DFT results

CCSD(T)//ωB97X-D3(BJ) run on reaction Ni(C2H4)(CO)(g) + e⁻ → Ni(C2H4)⁻(g) + CO(g) (remark: not checked against measurements; some of this molecule's thresholds have a large triples correction) finished: thermochemical threshold E_th(0 K) = 1.76 eV
r2SCAN+rVV10 run on Zn and Ti co-doped wurtzite GaN (25% and 25% of cation sites, respectively), zero external stress, random alloy modelled by one Ga24Zn12Ti12N48 SQS, no domain walls finished: clamped-ion e33 = -1.09 C/m², internal-strain part of the piezoelectric stress constant e33 = 2.14 C/m², C33 at fixed internal atomic coordinates = 397 GPa